Calculated properties

When NdCo₂Cd [Pmma, #51] is calculated with PBEsol+DMFT (remark: doubtful: differences from other cells or methods may come from unequal k-meshes, smearings or other settings), the quasiparticle mass enhancement 1/Z is 2.061.